{"compound": "Janus SnSSe", "space_group": "P3m1", "system": "sheet, 4 layers", "method": "PBE+D3(BJ)", "energy of cleavage [J m-2]": 0.37}
{"compound": "ordered AlP0.6As0.4", "space_group": "R3m, No. 160", "method": "PBE", "elastic stiffness c13 [GPa]": 38.21, "elastic stiffness c33 [GPa]": 152.2, "elastic stiffness c44 [GPa]": 38.86, "ν (Hill average)": 0.258, "Vickers hardness HV from an empirical formula [GPa]": 6.653, "longitudinal wave velocity of the polycrystalline aggregate [km/s]": 6.862}
{"compound": "ScIn2Al3N6", "space_group": "P3m1, No. 156", "method": "r2SCAN", "remark": "doubtful: it includes the strain energy of another functional's geometry", "formation energy referenced to the P3m1 phases of InAlN2 and ScAlN2 [meV atom⁻¹]": 2.448}
{"compound": "CuCd2GaSe4", "space_group": "I-42m, No. 121", "method": "PBE", "a [Å]": 5.910, "unit-cell parameter c [Å]": 11.93}
{"compound": "YScGa4N6", "space_group": "Cm, No. 8", "method": "SevenNet-l3i5 (machine-learned potential)", "K0 [GPa]": 150}
{"compound": "TiSiO4", "space_group": "Cmmm, No. 65", "system": "F_O (next to 1 Si and 2 Ti), 6.25% F substitution", "method": "PBEsol", "remark": "doubtful", "net μ_spin per cell [μ_B]": 1, "largest local spin magnetic moment μ_spin [μ_B]": 0.234}
{"compound": "ZnCl2", "space_group": "P42/nmc", "system": "sheet, 2 layers", "method": "vdW-DF-cx", "CBM depth below vacuum [eV]": 3.54}
{"compound": "SrTiGeO5", "space_group": "P21/c, No. 14", "system": "Ga_Ge, 1/4 substitution", "method": "r2SCAN", "calculated largest gap near EF [eV]": 3.145, "calculated energy gap between occupied and unoccupied states [eV]": 0.000}
{"compound": "1T-SnSe2", "system": "sheet, 5 ML", "method": "PBE+D3(BJ)", "CBM depth below vacuum [eV]": 5.31, "experiment": "SnSe2 (P-3m1): electron affinity 5.18 eV (n-type)"}
{"compound": "Ti4GaAlC2", "space_group": "P-6m2, No. 187", "system": "Ti_Al^{0}, 32-atom supercell, elemental reference states", "method": "AM05", "remark": "doubtful: it includes the strain energy of another functional's geometry", "defect formation energy [eV]": 1.25}
{"compound": "HfSiO4", "space_group": "Cmmm, No. 65", "system": "(010)-oriented surface, 13.1 Å thick film", "method": "PBE", "surface energy γ [J m-2]": 1.13}
{"compound": "KRbSn2O3", "space_group": "R-3m", "system": "neutral Rb vacancy, 28-atom cell, from the pure elements", "method": "PBEsol+D3", "remark": "doubtful: it includes the strain energy of another functional's geometry", "defect formation energy [eV]": 3.53}
{"compound": "LiPd", "space_group": "P-6m2, No. 187", "system": "(11-20)-oriented surface, 9.6 Å thick film", "method": "PBE", "calculated bandgap [eV]": 0.00}
{"compound": "ScIn3Te4", "space_group": "I-42m", "method": "LDA", "elastic stiffness c11 [GPa]": 45.98, "elastic stiffness c12 [GPa]": 14.29, "elastic stiffness c13 [GPa]": 24.07, "elastic stiffness c33 [GPa]": 70.87, "elastic stiffness c44 [GPa]": -3.79}
{"compound": "W2Mo3", "space_group": "C2/m", "system": "neutral Mo vacancy (site 1 of 2), 25-atom cell, W-rich", "method": "PBEsol", "defect formation energy [eV]": 3.20}
{"compound": "rock-salt KCl", "space_group": "Fm-3m", "system": "(110) surface, 20.3 Å film", "method": "SevenNet-0 (machine-learned potential)", "surface energy γ [J m-2]": 0.28, "experiment": "KCl (Fm-3m): surface energy 0.11 J/m² (298 K)"}
{"compound": "MgZnO2", "space_group": "P3m1", "system": "neutral Zn vacancy, 36-atom cell", "method": "PBE+D3(BJ)", "net μ_spin per cell [μ_B]": 2, "largest local spin magnetic moment μ_spin [μ_B]": 0.303}
{"compound": "HfZrSnSe6", "space_group": "P312, No. 149", "system": "sheet, 1-layer slab", "method": "optB88-vdW", "CBM depth below vacuum [eV]": 5.81}
{"compound": "GaN", "system": "V_N^{0}, Ga-rich limit, 36-atom supercell", "method": "LDA", "remark": "doubtful: it includes the strain energy of another functional's geometry", "defect formation energy [eV]": 2.81}
{"compound": "TiMo2", "space_group": "Fmmm, No. 69", "system": "(001)-oriented surface, 13.1 Å thick film", "method": "PET-OMat-S (machine-learned potential)", "surface energy γ [J m-2]": 2.69}
{"compound": "rutile MgF2", "system": "(100)-oriented surface, 4.7 Å thick film", "method": "HSE06@PBE", "E_vac − E_VBM [eV]": 11.28}
{"compound": "Al3PSbAs", "space_group": "Cm, No. 8", "method": "PBE", "CBM effective mass [mₑ]": 0.15}
{"compound": "CuFeOSe", "space_group": "P3m1, No. 156", "method": "r2SCAN", "remark": "not the ground state; doubtful: it includes the strain energy of another functional's geometry", "formation energy from the elements [eV atom⁻¹]": -0.58}
{"compound": "ordered Ta0.5Nb0.5C", "space_group": "P4/mmm, No. 123", "method": "PBEsol", "a [Å]": 3.144, "unit-cell parameter c [Å]": 4.445, "ρ_calc [g/cc]": 11.26, "average nearest-neighbor distance [Å]": 2.222, "minimum atomic pair distance r_min [Å]": 2.222}